Relaxed structures from a DFT study of these cases:
- an O vacancy with added H near the interface of monoclinic HfO2(001) on amorphous SiO2
- an O vacancy near the interface of monoclinic HfO2(001) on amorphous SiO2

They can include metastable forms and reference structures, such as a clean host or a free molecule. Learned potentials proposed many of the starting structures, and made any amorphous part.

A periodic cell (HHf50O177Si39, charge +1), relaxed in r2SCAN:
267
Lattice="11.4649 0 0 0.1224 11.5557 0 0 0 26.6217" pbc="T T T"
O 10.48 1.852 0.11
O 0.528 4.094 0.056
O 2.88 8.659 0.093
O 7.931 8.86 0.122
O 3.439 11.336 0.103
O 1.174 6.748 0.215
O 6.136 4.175 0.307
O 2.775 2.31 0.522
O 9.64 5.31 0.547
O 0.586 9.323 0.516
O 7.449 0.264 0.644
Hf 5.676 11.42 0.665
O 5.472 7.018 0.752
Hf 3.558 6.797 0.934
Hf 9.991 9.032 0.975
Hf 0.773 2.248 1.221
Hf 7.745 4.513 1.24
Hf 9.124 0.801 1.41
Hf 4.709 3.209 1.381
Hf 0.131 5.596 1.581
Hf 2.395 10.112 1.55
Hf 6.816 8.013 1.682
O 1.18 0.327 1.786
O 8.289 2.704 1.818
O 3.604 4.925 1.764
O 5.821 9.742 1.879
O 10.627 7.369 2.012
O 5.462 1.472 2.378
O 10.123 10.706 2.413
O 0.909 3.787 2.549
O 7.743 6.182 2.482
O 3.28 8.37 2.571
O 10.806 1.764 2.747
O 8.608 8.685 2.733
O 6.285 4.05 2.829
O 1.66 6.287 2.842
O 3.832 10.987 2.811
O 3.528 2.874 3.233
O 10.326 5.128 3.246
O 8.141 0.574 3.315
O 1.238 9.75 3.283
O 5.873 7.599 3.5
Hf 0.203 0.015 3.659
Hf 7.136 2.317 3.672
Hf 2.612 4.641 3.703
Hf 9.498 6.978 3.705
Hf 4.821 9.377 3.739
Hf 3.951 1.087 4.029
Hf 1.771 7.948 4.127
Hf 8.655 10.308 4.101
Hf 10.861 3.365 4.157
Hf 6.31 5.709 4.175
O 1.929 0.806 4.421
O 6.636 10.059 4.443
O 8.85 3.046 4.505
O 4.32 5.405 4.501
O 11.226 7.573 4.569
O 5.865 1.32 5.052
O 1.307 3.652 5.109
O 8.225 5.909 5.143
O 10.539 10.553 5.059
O 3.656 8.265 5.17
O 11.144 1.474 5.349
O 6.588 3.79 5.393
O 2.059 6.096 5.434
O 8.938 8.366 5.387
O 4.367 10.735 5.406
O 3.593 2.073 5.91
O 1.361 8.981 5.929
O 10.496 4.369 5.984
O 8.276 11.238 5.984
O 5.965 6.653 6.059
Hf 1.585 1.756 6.296
Hf 8.479 4.014 6.348
Hf 10.849 8.627 6.342
Hf 6.26 11.095 6.257
Hf 3.911 6.371 6.39
H 5.9 8.525 6.406
Hf 9.914 0.409 6.726
Hf 5.298 2.791 6.743
Hf 0.765 5.074 6.8
Hf 7.806 7.229 6.805
Hf 3.084 9.67 6.756
O 6.538 9.029 6.952
O 8.941 2.205 7.123
O 2.155 11.466 7.061
O 4.373 4.565 7.163
O 11.299 6.866 7.247
O 6.166 1.056 7.678
O 1.653 3.369 7.722
O 10.884 10.266 7.663
O 8.614 5.607 7.788
O 4.034 8.002 7.766
O 0.098 1.296 7.955
O 7.014 3.626 8.011
O 9.317 8.193 8.027
O 2.453 5.948 8.055
O 8.856 0.1 8.548
O 2.004 9.302 8.522
O 4.268 2.448 8.561
O 11.174 4.726 8.652
O 6.699 7.03 8.675
Hf 7.919 1.877 8.93
Hf 1.089 11.126 8.898
Hf 3.312 4.224 9.002
Hf 5.629 8.794 9.011
Hf 10.238 6.517 9.102
Hf 4.707 0.595 9.286
Hf 0.165 2.901 9.391
Hf 9.394 9.833 9.366
Hf 7.088 5.207 9.474
Hf 2.48 7.568 9.485
O 7.372 9.596 9.618
O 2.713 0.247 9.67
O 9.635 2.463 9.866
O 5.087 4.893 9.883
O 0.529 7.107 9.944
O 11.272 10.135 10.223
O 6.593 0.841 10.256
O 2.027 3.177 10.319
O 8.963 5.4 10.432
O 4.424 7.734 10.411
O 0.461 0.997 10.55
O 5.107 10.238 10.496
O 7.335 3.292 10.557
O 2.825 5.606 10.662
O 9.69 7.941 10.72
O 4.323 1.599 11.082
O 2.111 8.844 11.134
O 8.965 10.937 11.138
O 11.251 3.861 11.28
Hf 2.316 1.207 11.541
O 6.704 6.091 11.533
Hf 9.214 3.624 11.622
Hf 7.049 10.478 11.577
Hf 4.697 5.902 11.674
Hf 0.113 8.258 11.739
Hf 6.128 2.193 11.814
Hf 10.75 11.535 11.846
Hf 3.856 9.467 11.933
Hf 1.55 4.588 12.066
O 7.469 8.736 12.27
Hf 8.404 7.026 12.373
O 3.031 11.144 12.369
O 4.995 3.844 12.509
O 1.459 6.88 12.596
O 10.979 9.835 12.729
O 9.633 1.658 12.796
O 7.215 0.661 12.876
O 2.535 2.879 12.861
O 4.007 7.701 13.02
O 0.702 0.657 13.138
O 7.6 3.066 13.071
O 9.339 4.936 13.115
O 5.47 10.506 13.078
O 10.475 7.066 13.16
O 3.276 5.389 13.303
O 4.775 1.578 13.622
Si 3.99 3.079 13.571
Si 2.709 6.885 13.621
Si 8.248 1.697 13.663
O 0.464 4.779 13.676
Si 10.578 5.59 13.958
Si 5.04 0.027 14.256
O 8.07 6.976 14.342
O 1.598 9.827 14.266
Si 0.85 11.305 14.472
O 3.869 3.501 15.077
O 2.29 7.413 15.093
O 3.948 10.976 15.091
O 10.805 11.065 15.061
O 8.209 1.664 15.283
O 6.15 0.236 15.395
Si 1.586 8.807 15.548
O 8.938 9.172 15.516
O 10.399 5.417 15.555
O 1.567 0.438 15.693
Si 8.222 7.715 15.757
O 11.493 8.656 15.926
Si 10.336 9.81 15.994
Si 6.892 1.381 16.249
Si 2.918 11.121 16.317
O 5.999 2.737 16.423
O 6.758 7.881 16.396
Si 4.607 3.586 16.502
O 2.406 9.615 16.704
O 4.784 5.167 16.768
O 9.044 6.969 16.969
Si 10.256 5.907 17.09
O 3.542 2.984 17.543
O 10.218 10.345 17.495
O 3.448 0.333 17.564
O 0.164 6.611 17.578
O 7.201 0.788 17.717
O 4.572 7.719 17.65
Si 6.082 8.328 17.779
Si 4.207 6.156 17.924
O 6.314 9.915 17.87
O 2.627 5.995 18.109
O 10.003 4.745 18.234
Si 3.09 1.693 18.386
O 1.511 1.69 18.694
Si 7.029 11.085 18.73
Si 1.22 6.391 18.776
Si 10.064 10.592 19.072
O 6.665 7.699 19.171
O 4.985 5.669 19.255
O 8.467 10.687 19.383
O 10.74 0.381 19.456
O 1.376 7.738 19.638
O 3.982 1.733 19.713
Si 10.716 4.408 19.689
O 0.662 5.205 19.723
Si 0.385 1.481 19.847
O 10.763 9.381 19.898
O 5.945 11.379 19.889
O 11.023 2.854 19.958
Si 6.154 6.442 20.052
O 7.397 5.466 20.332
Si 0.744 8.936 20.491
O 1.82 10.159 20.462
Si 4.824 0.788 20.707
O 9.811 4.874 20.952
O 1.181 1.034 21.212
O 5.85 1.714 21.532
O 5.478 6.835 21.485
O 3.678 0.009 21.586
Si 8.339 5.022 21.568
Si 2.192 11.268 21.599
O 5.228 4.201 21.982
O 0.553 8.498 22.048
O 7.758 3.602 22.16
Si 6.256 3.01 22.378
Si 5.036 5.707 22.558
O 8.3 6.191 22.719
O 1.702 10.634 23.036
O 3.541 5.831 23.098
Si 0.745 9.345 23.409
O 6.061 2.497 23.915
O 5.99 5.832 23.864
Si 7.383 6.6 24.008
O 10.772 9.808 23.97
O 10.123 0.706 24.334
O 7.109 8.166 24.272
O 11.229 2.995 24.419
O 1.698 4.698 24.364
O 8.274 10.42 24.507
O 3.526 1.438 24.594
Si 3.213 5.185 24.553
O 1.337 8.411 24.595
O 10.695 5.51 24.768
Si 9.804 10.771 24.807
Si 4.803 2.443 24.902
O 4.124 3.897 24.952
Si 0.323 4.37 25.065
Si 11.081 1.622 25.208
O 8.124 6.024 25.343
Si 7.268 9.419 25.296
O 1.117 1.085 25.687
O 3.448 6.238 25.703
O 5.936 10.211 25.715
Si 9.672 6.22 25.79
Si 2.753 1.105 25.981
O 10.126 7.731 26.019
Si 1.381 8.228 26.191
O 5.211 1.838 26.377
O 9.967 10.78 26.432

A periodic cell (HHf50O177Si39, charge -1), relaxed in r2SCAN:
267
Lattice="11.4649 0 0 0.1224 11.5557 0 0 0 26.6217" pbc="T T T"
O 0.523 4.07 0.047
O 10.482 1.821 0.104
O 2.863 8.635 0.084
O 7.93 8.83 0.117
O 3.438 11.31 0.08
O 1.152 6.723 0.192
O 6.143 4.159 0.291
O 2.762 2.287 0.499
O 9.638 5.285 0.524
O 0.572 9.303 0.51
O 7.437 0.24 0.63
O 5.435 7.03 0.738
Hf 5.659 11.398 0.724
Hf 3.53 6.779 0.962
Hf 9.982 9.012 0.987
Hf 0.768 2.22 1.226
Hf 7.75 4.477 1.236
Hf 9.107 0.776 1.414
Hf 4.72 3.186 1.389
Hf 0.124 5.572 1.585
Hf 2.4 10.089 1.553
O 3.607 4.891 1.742
Hf 6.811 7.974 1.684
O 1.18 0.304 1.767
O 8.3 2.674 1.8
O 5.879 9.73 1.918
O 10.618 7.343 1.992
O 5.467 1.434 2.353
O 7.735 6.154 2.444
O 10.117 10.679 2.393
O 0.903 3.76 2.539
O 3.282 8.35 2.56
O 10.801 1.736 2.738
O 8.605 8.658 2.73
O 6.282 4.006 2.81
O 1.675 6.262 2.807
O 3.868 10.959 2.753
O 3.54 2.844 3.224
O 10.32 5.107 3.224
O 8.129 0.547 3.303
O 1.237 9.73 3.264
O 5.868 7.559 3.484
Hf 7.127 2.286 3.699
Hf 2.613 4.605 3.701
Hf 9.483 6.961 3.714
Hf 0.322 11.55 3.659
Hf 4.842 9.345 3.772
Hf 3.972 1.036 4.04
Hf 1.759 7.925 4.129
Hf 8.64 10.286 4.124
Hf 10.849 3.345 4.159
Hf 6.305 5.673 4.167
O 1.924 0.785 4.393
O 8.846 3.034 4.497
O 4.311 5.374 4.469
O 6.656 9.976 4.509
O 11.209 7.547 4.556
O 5.85 1.328 5.024
O 10.535 10.546 5.04
O 1.3 3.631 5.094
O 8.215 5.911 5.089
O 3.633 8.225 5.144
O 11.137 1.462 5.334
O 4.354 10.726 5.326
O 6.594 3.782 5.376
O 2.054 6.071 5.408
O 8.933 8.382 5.384
O 3.575 2.041 5.9
O 1.344 8.956 5.903
O 10.491 4.377 5.958
O 5.951 6.587 6.031
O 8.274 11.236 5.983
Hf 1.579 1.724 6.287
Hf 8.468 4.056 6.344
Hf 10.842 8.619 6.348
Hf 3.918 6.361 6.383
Hf 6.282 10.889 6.4
Hf 9.899 0.409 6.723
Hf 5.301 2.743 6.706
Hf 3.116 9.636 6.726
Hf 0.771 5.06 6.788
Hf 7.682 7.337 6.779
O 2.09 11.426 7.009
O 8.955 2.23 7.114
O 4.364 4.538 7.132
O 11.307 6.854 7.231
O 10.876 10.272 7.634
O 6.193 1.098 7.654
O 1.647 3.348 7.706
O 8.574 5.66 7.757
O 3.987 7.939 7.776
O 4.63 10.531 7.896
O 0.093 1.293 7.951
O 7.018 3.651 7.982
O 2.435 5.909 8.033
O 9.335 8.199 8.04
H 6.902 10.34 8.1
O 4.272 2.434 8.54
O 1.979 9.286 8.486
O 8.865 0.107 8.563
O 11.152 4.709 8.621
O 6.656 7.06 8.618
Hf 5.772 8.905 8.849
Hf 7.906 1.89 8.9
Hf 1.094 11.1 8.865
Hf 3.335 4.207 8.969
Hf 10.248 6.525 9.076
Hf 4.749 0.57 9.267
Hf 0.167 2.895 9.369
Hf 7.111 5.24 9.407
Hf 2.528 7.566 9.436
Hf 9.351 9.835 9.376
O 2.715 0.253 9.649
O 5.109 4.926 9.843
O 9.64 2.458 9.867
O 0.546 7.106 9.913
O 7.471 9.283 9.952
O 6.632 0.847 10.25
O 11.241 10.121 10.191
O 2.03 3.182 10.297
O 8.97 5.379 10.38
O 4.437 7.765 10.398
O 0.471 0.992 10.541
O 7.328 3.319 10.523
O 5.195 10.281 10.492
O 2.842 5.606 10.628
O 9.724 7.887 10.77
O 4.338 1.618 11.053
O 2.117 8.868 11.085
O 8.971 10.971 11.152
O 11.266 3.881 11.26
Hf 2.339 1.209 11.501
O 6.736 6.183 11.518
Hf 9.219 3.649 11.574
Hf 4.728 5.968 11.599
Hf 0.135 8.259 11.703
Hf 7.095 10.413 11.658
Hf 6.147 2.192 11.776
Hf 3.875 9.475 11.847
Hf 10.764 11.545 11.823
Hf 1.573 4.599 12.02
O 3.04 11.147 12.34
Hf 8.437 7.058 12.415
O 5.029 3.858 12.471
O 1.484 6.894 12.559
O 7.651 8.818 12.59
O 11.035 9.85 12.707
O 9.655 1.654 12.801
O 2.555 2.898 12.83
O 7.214 0.671 12.892
O 7.629 3.081 13.034
O 4.014 7.762 13.009
O 9.389 4.952 13.083
O 5.459 10.493 13.091
O 0.704 0.665 13.152
O 10.512 7.096 13.223
O 3.321 5.421 13.258
Si 4.015 3.107 13.519
O 4.787 1.596 13.599
Si 8.261 1.711 13.638
Si 2.736 6.906 13.58
O 0.513 4.8 13.665
Si 10.617 5.592 13.947
Si 5.031 0.047 14.229
O 1.604 9.825 14.271
O 8.095 6.861 14.403
Si 0.826 11.287 14.458
O 3.89 3.521 15.036
O 2.305 7.401 15.069
O 10.78 11.021 15.05
O 3.92 11.055 15.079
O 8.202 1.687 15.267
O 6.136 0.238 15.388
Si 1.611 8.794 15.533
O 10.425 5.369 15.551
O 8.955 9.099 15.561
O 1.504 0.405 15.726
Si 8.237 7.641 15.783
O 11.527 8.64 15.957
Si 10.347 9.769 15.995
Si 6.89 1.384 16.22
Si 2.894 11.122 16.305
O 5.993 2.737 16.426
O 6.776 7.831 16.431
Si 4.601 3.583 16.468
O 2.448 9.593 16.687
O 4.778 5.159 16.767
O 9.051 6.898 17.008
Si 10.272 5.848 17.082
O 3.524 2.972 17.5
O 10.229 10.332 17.494
O 3.41 0.318 17.577
O 0.175 6.561 17.577
O 7.21 0.785 17.691
O 4.574 7.711 17.663
Si 6.086 8.316 17.788
Si 4.213 6.145 17.925
O 6.323 9.904 17.858
O 2.636 5.977 18.137
O 10.028 4.687 18.237
Si 3.078 1.697 18.367
O 1.502 1.72 18.7
Si 7.033 11.088 18.703
Si 1.22 6.368 18.782
Si 10.065 10.589 19.062
O 6.651 7.711 19.201
O 4.997 5.656 19.252
O 10.744 0.378 19.448
O 8.468 10.694 19.371
O 1.359 7.728 19.628
O 3.979 1.747 19.693
Si 10.719 4.39 19.705
O 0.665 5.191 19.744
Si 0.387 1.475 19.853
O 10.757 9.383 19.905
O 5.943 11.39 19.857
O 11.021 2.841 20.006
Si 6.147 6.439 20.062
O 7.394 5.466 20.332
O 1.822 10.143 20.45
Si 0.738 8.927 20.488
Si 4.824 0.796 20.68
O 9.803 4.873 20.953
O 1.187 1.014 21.209
O 5.85 1.718 21.507
O 5.459 6.824 21.49
O 3.683 0.002 21.555
Si 8.331 5.024 21.573
Si 2.199 11.248 21.591
O 5.216 4.193 21.978
O 0.556 8.484 22.04
O 7.747 3.603 22.159
Si 6.245 3.005 22.379
Si 5.023 5.695 22.569
O 8.289 6.201 22.71
O 1.712 10.611 23.022
O 3.53 5.825 23.105
Si 0.738 9.333 23.407
O 6.051 2.474 23.904
O 5.992 5.813 23.859
O 10.759 9.809 23.933
Si 7.377 6.601 24.012
O 10.105 0.689 24.327
O 1.689 4.67 24.35
O 7.082 8.16 24.272
O 11.223 2.968 24.413
O 8.259 10.395 24.498
O 3.523 1.42 24.581
Si 3.199 5.169 24.563
O 1.322 8.402 24.589
O 10.69 5.485 24.751
Si 9.788 10.751 24.801
Si 4.797 2.422 24.906
O 4.125 3.881 24.92
Si 0.316 4.345 25.063
Si 11.077 1.593 25.205
O 8.129 6.015 25.325
Si 7.251 9.409 25.315
O 1.114 1.041 25.648
O 3.43 6.214 25.711
O 5.921 10.192 25.738
Si 9.677 6.207 25.782
Si 2.745 1.078 25.97
O 10.127 7.72 25.993
Si 1.362 8.209 26.192
O 5.206 1.824 26.372
O 9.962 10.75 26.415

A periodic cell (HHf50O177Si39, charge +2, net moment 1 μB), relaxed in r2SCAN:
267
Lattice="11.4649 0 0 0.1224 11.5557 0 0 0 26.6217" pbc="T T T"
O 0.532 4.075 0.049
O 10.473 1.836 0.107
O 2.88 8.645 0.091
O 7.942 8.839 0.12
O 3.433 11.318 0.097
O 1.182 6.733 0.217
O 6.135 4.162 0.306
O 2.777 2.29 0.524
O 9.644 5.288 0.54
O 0.585 9.305 0.517
O 7.441 0.252 0.64
O 5.472 7.027 0.721
Hf 5.67 11.397 0.67
Hf 3.564 6.783 0.91
Hf 9.993 9.011 0.967
Hf 0.77 2.23 1.209
Hf 7.75 4.489 1.229
Hf 9.121 0.772 1.399
Hf 4.704 3.193 1.371
Hf 2.391 10.095 1.543
Hf 0.132 5.578 1.569
Hf 6.823 7.993 1.667
O 1.172 0.305 1.785
O 8.284 2.676 1.823
O 3.604 4.916 1.763
O 5.871 9.739 1.925
O 10.627 7.35 2.013
O 5.462 1.46 2.383
O 10.122 10.685 2.42
O 0.907 3.768 2.543
O 7.744 6.164 2.465
O 3.274 8.351 2.573
O 10.799 1.746 2.742
O 8.607 8.664 2.739
O 6.289 4.033 2.824
O 3.848 10.964 2.778
O 1.643 6.269 2.854
O 3.528 2.856 3.233
O 10.32 5.107 3.24
O 8.117 0.532 3.315
O 1.242 9.735 3.298
O 5.856 7.559 3.475
Hf 0.317 11.551 3.647
Hf 7.137 2.291 3.657
Hf 2.611 4.623 3.69
Hf 9.494 6.956 3.694
Hf 4.817 9.336 3.736
Hf 3.948 1.055 4.008
Hf 10.858 3.346 4.141
Hf 1.76 7.928 4.128
Hf 8.655 10.277 4.107
Hf 6.309 5.691 4.153
O 1.926 0.793 4.409
O 8.849 3.027 4.503
O 4.32 5.383 4.498
O 6.639 9.951 4.545
O 11.212 7.567 4.578
O 5.867 1.263 5.054
O 1.302 3.626 5.107
O 8.211 5.901 5.127
O 10.527 10.53 5.066
O 3.638 8.238 5.17
O 11.141 1.451 5.341
O 4.338 10.719 5.348
O 6.584 3.756 5.381
O 2.056 6.07 5.436
O 8.918 8.361 5.394
O 3.601 2.037 5.913
O 10.491 4.366 5.974
O 1.366 8.946 5.974
O 8.26 11.229 5.991
O 5.96 6.646 6.054
Hf 6.242 11.061 6.242
Hf 1.589 1.732 6.274
Hf 8.476 4.023 6.327
Hf 10.838 8.612 6.343
Hf 3.924 6.358 6.365
Hf 9.905 0.404 6.712
Hf 5.31 2.765 6.72
Hf 3.107 9.641 6.745
Hf 0.762 5.051 6.781
Hf 7.742 7.264 6.776
O 8.956 2.214 7.122
H 6.724 9.047 7.119
O 2.148 11.428 7.051
O 4.372 4.541 7.155
O 11.301 6.846 7.246
O 6.211 1.073 7.668
O 1.657 3.353 7.715
O 10.894 10.263 7.67
O 8.579 5.638 7.768
O 4.023 7.948 7.778
O 0.102 1.288 7.944
O 4.911 10.463 7.894
O 7.019 3.635 7.999
O 9.325 8.196 8.015
O 2.443 5.919 8.055
O 8.864 0.103 8.543
O 4.286 2.43 8.559
O 2.066 9.303 8.604
O 11.165 4.708 8.655
O 6.683 7.052 8.674
Hf 7.92 1.877 8.905
Hf 1.087 11.116 8.877
Hf 3.32 4.192 8.967
Hf 5.634 8.764 8.991
Hf 10.234 6.516 9.073
Hf 4.717 0.592 9.28
Hf 9.389 9.83 9.342
Hf 0.16 2.88 9.37
Hf 7.096 5.196 9.442
Hf 2.476 7.5 9.447
O 2.724 0.248 9.643
O 7.372 9.598 9.615
O 9.639 2.449 9.877
O 5.078 4.903 9.87
O 0.512 7.123 9.94
O 11.286 10.101 10.236
O 6.596 0.839 10.254
O 2.044 3.129 10.3
O 8.963 5.388 10.408
O 4.414 7.731 10.425
O 0.469 0.972 10.529
O 7.328 3.298 10.538
O 5.135 10.218 10.517
O 2.797 5.582 10.659
O 9.641 7.955 10.696
O 4.33 1.576 11.086
O 8.973 10.949 11.119
O 2.105 8.755 11.216
O 11.28 3.799 11.305
Hf 2.323 1.163 11.521
O 6.702 6.077 11.529
Hf 9.222 3.635 11.608
Hf 7.07 10.496 11.561
Hf 4.709 5.886 11.665
Hf 11.478 8.353 11.706
Hf 10.615 0.033 11.844
Hf 6.136 2.202 11.802
Hf 1.61 4.49 11.999
Hf 3.968 9.442 11.978
O 7.427 8.737 12.261
O 3.001 11.055 12.292
Hf 8.374 7.042 12.362
O 4.968 3.834 12.513
O 1.532 7.202 12.6
O 10.928 9.899 12.748
O 9.637 1.673 12.812
O 7.217 0.683 12.871
O 2.536 2.835 12.866
O 0.721 0.657 13.127
O 7.612 3.091 13.051
O 9.415 4.952 13.087
O 10.453 7.152 13.133
O 4.109 7.683 13.071
O 5.478 10.506 13.089
O 3.218 5.428 13.247
O 4.775 1.554 13.629
Si 3.993 3.036 13.582
O 0.584 5.083 13.559
Si 8.245 1.722 13.67
Si 2.77 6.934 13.658
Si 10.605 5.686 13.923
Si 5.059 0.018 14.285
O 8.074 6.961 14.325
O 1.596 9.839 14.274
Si 0.855 11.317 14.477
O 3.854 3.515 15.065
O 2.323 7.431 15.123
O 3.955 10.959 15.088
O 10.819 11.081 15.086
O 8.2 1.694 15.285
O 6.174 0.232 15.405
O 10.475 5.428 15.509
O 8.952 9.16 15.477
Si 1.588 8.826 15.56
O 1.592 0.468 15.673
Si 8.233 7.708 15.742
O 11.494 8.653 15.917
Si 10.334 9.807 15.992
Si 6.892 1.396 16.264
Si 2.925 11.14 16.319
O 5.981 2.742 16.403
O 6.777 7.877 16.39
Si 4.597 3.603 16.497
O 4.777 5.186 16.737
O 2.394 9.644 16.715
O 9.07 6.943 16.924
Si 10.293 5.898 17.061
O 3.476 0.36 17.546
O 3.538 3.005 17.543
O 10.185 10.314 17.495
O 0.189 6.613 17.559
O 4.588 7.733 17.637
O 7.198 0.807 17.729
Si 6.101 8.333 17.775
Si 4.22 6.17 17.912
O 6.345 9.919 17.853
O 2.642 6.009 18.107
O 10.033 4.73 18.193
Si 3.102 1.707 18.388
O 1.524 1.681 18.686
Si 7.032 11.091 18.736
Si 1.231 6.392 18.773
Si 10.06 10.587 19.074
O 5.01 5.665 19.226
O 6.679 7.701 19.167
O 10.753 0.373 19.423
O 8.467 10.705 19.395
O 1.37 7.737 19.635
O 3.996 1.743 19.712
Si 10.726 4.399 19.664
O 0.672 5.197 19.704
Si 0.39 1.473 19.834
O 11.027 2.845 19.934
O 10.758 9.379 19.901
O 5.927 11.366 19.878
Si 6.167 6.437 20.041
O 7.405 5.459 20.321
Si 0.739 8.933 20.493
O 1.817 10.153 20.462
Si 4.823 0.784 20.708
O 9.815 4.867 20.921
O 1.174 1.028 21.205
O 5.863 1.693 21.531
O 5.477 6.819 21.47
O 3.67 0.013 21.582
Si 8.349 5.009 21.554
Si 2.186 11.265 21.598
O 5.239 4.182 21.97
O 0.548 8.492 22.048
O 7.769 3.589 22.148
Si 6.269 2.994 22.372
Si 5.042 5.688 22.544
O 8.311 6.174 22.711
O 1.691 10.632 23.037
O 3.546 5.802 23.085
Si 0.74 9.338 23.408
O 6.069 2.485 23.912
O 5.995 5.815 23.851
Si 7.39 6.58 23.996
O 10.767 9.791 23.979
O 10.116 0.69 24.334
O 7.117 8.146 24.269
O 11.221 2.98 24.413
O 1.705 4.668 24.355
Si 3.219 5.16 24.539
O 8.264 10.41 24.515
O 3.53 1.421 24.591
O 1.336 8.402 24.592
O 10.706 5.497 24.763
Si 9.796 10.757 24.808
Si 4.811 2.423 24.897
O 4.13 3.878 24.96
Si 0.328 4.351 25.054
Si 11.075 1.609 25.202
O 8.129 6.005 25.335
Si 7.267 9.395 25.296
O 1.113 1.081 25.691
O 3.446 6.219 25.687
O 5.931 10.171 25.739
Si 9.676 6.199 25.781
Si 2.753 1.09 25.974
O 10.135 7.708 26.021
Si 1.379 8.213 26.185
O 5.213 1.818 26.377
O 9.961 10.767 26.436
